DFT results

formula & symmetry & functional & lowest zone-centre optic mode frequency (negative when imaginary) [1/cm] & ab-plane electron-phonon resistivity at room temperature [micro-ohm cm] & c-axis resistivity due to electron-phonon scattering at room temperature [micro-ohm cm] & e-ph coupling constant & conduction-electron mean free path at room temperature [nm] \\
\hline
Mg$_{5}$Sc$_{3}$ & I4/mmm, tetragonal & GGA-PBEsol & 123.5 & 40.29 & 27.36 & 0.270 & 5.719 \\